Computed values

## orthorhombic CePr3N4 [Cmmm]
r²SCAN results
formation energy: -1.56 eV per atom

## hexagonal PrPdIn [P-62m]
r²SCAN results
formation energy: -0.86 eV per atom

## BaTeSe3 [P21/c]
r2SCAN+rVV10 results
formation energy: -1.00 eV per atom

## BaGa2UBr8 [P2/m]
r2SCAN+U results
formation energy: -1.44 eV per atom

## orthorhombic FeSe2O5 [Pbcn]
r2SCAN+U results
formation energy: -1.08 eV per atom

## monoclinic HfZrTiNi2Pd2As4 [Pm]
r²SCAN results
formation energy: -0.82 eV per atom

## BaPt3Cu2 [P6/mmm]
r²SCAN results
formation energy: -0.56 eV per atom

## triclinic C14H13CuN2O6P [P-1]
r2SCAN+rVV10 results
formation energy: -0.45 eV per atom